reaction Ru(cod)(CO)3* → Ru(CO)3* + cod* on Ru(0001), cod: 1,5-cyclooctadiene / rev-vdW-DF2 (remark: this method puts whole depositions too far uphill; a ligand is bound by another atom than usual) / reaction energy (each species adsorbed separately) -0.31 eV
step HCOOH* + O* → HCOO* + OH* on Mo(110) with a preadsorbed O coverage of 6.2 nm⁻², simulation cell of 1.12 nm² in the surface plane / RPBE//rev-vdW-DF2 (remark: not checked against measurements; the layer rearranges into a higher form than its reference, and a lower one may exist) / reaction energy (each species adsorbed separately) -0.50 eV
amorphous SiO2 after drying, with exposed, strained Si and a free OH coverage of 1.4 per nm², reaction MoO2Cl2 → MoO2Cl2* (in which the surface's O-Si bond parts) at a full inhibitor layer of aniline (bound by aniline → C6H6N* + H*; 1.4 per nm²), less one molecule per cell,, lateral cell area: 1.45 nm² / rev-vdW-DF2//r2SCAN+rVV10 (remark: not checked against measurements; one patch of a glass that a learned potential made; the slab has a lower form) / reaction energy (from the separated reactants to the adsorbed products) -1.75 eV